Compound	Space group	Case	Theory	Remark	Isotropic ¹⁷⁷Hf hyperfine coupling a [MHz]	Axial ¹⁷⁷Hf hyperfine coupling b (A∥ = a + 2b) [MHz]
AlN	-	S_N-Hf_Al associate, charge 0, spin 1, about C3v symmetry, nucleus: Hf with 4 N at 2.10 to 2.45 Å and 1 S at 2.40 Å, part of the defect and with the most spin	HSE06	hardly checked against measurements for such a metal; the orbital term is left out, and may be large; the isotropic part lacks core polarization	-41.2	4.36
monoclinic HfO2	P2_1/c	Zr_Hf-In_Hf associate, charge 0, spin 1/2, about C1 symmetry, nucleus: Hf with 7 O at 2.07 to 2.18 Å, 2.07 Å from the atom with the most spin	PBEsol on HSE06 geometries	the isotropic part lacks core polarization	-16.8	0.49